Simulation summary

MoNiCa₂O₆ (Fm-3m, cubic); PBE+U; maximum local spin moment: 1.704 μ_B
NiAs-type MgTe (P6₃/mmc, hexagonal), +2% biaxial strain in the (10-10) plane; PBEsol; electron effective mass: 0.28 m_0
NiCoSi₂ (Pmn2₁, orthorhombic), +1% biaxial strain in the (100) plane; GFN1-xTB (tight binding); atomic volume: 12.9 Å^3/atom
HfNb2Mo3N6 (P3m1); LDA; D(E) averaged from about 0.4 eV below to about 0.4 eV above E_F: 0.388 states/eV per atom
Lu3Pt2PdBi3 (Imm2); PBEsol; theoretical density: 12.91 g/cm^3; ⟨d_NN⟩: 2.828 angstrom; a-axis lattice constant: 4.642 angstrom; cell length b: 13.92 angstrom; c-axis lattice parameter: 6.563 angstrom; ⟨d⟩ from the Pd site to its 8 NNs: 2.840 angstrom
K₂BiAsSnS₆ (P3, trigonal); HSE06@PBE; calculated bandgap energy: 1.87 eV
Ti6Co7Al16 (Fm-3m); PBE; a-axis lattice constant: 11.77 angstrom
Al₅Nb (P6₃22, hexagonal); r2SCAN; theoretical density: 3.948 g/cm^3; ⟨d_NN⟩: 2.788 angstrom; a-axis lattice constant: 4.964 angstrom; c-axis lattice parameter: 8.980 angstrom; ⟨d⟩ from the Nb site to its 12 NNs: 2.827 angstrom